{"compound": "ordered Ta0.5Nb0.5SiAs", "space_group": "P4mm", "method": "r²SCAN", "volume per atom [Å³/atom]": 16}
{"compound": "CuInSe2 (copper indium diselenide)", "space_group": "I-42m", "experimental value": "CuInSe2 (I-42d): formation enthalpy = -200 kJ/mol", "method": "r²SCAN", "ΔE_f [eV/atom]": -0.5}